First-principles data

cristobalite-type boron arsenate (I4̄) (ε_biax = -1.2% in the (110) plane) was studied in DFT-HSE06, where its calculated band gap equals 6.85 eV.
Within vdW-DF-cx, rhombohedral potassium tin tribromide (R3c) is found to have a calculated band gap of 1.72 eV.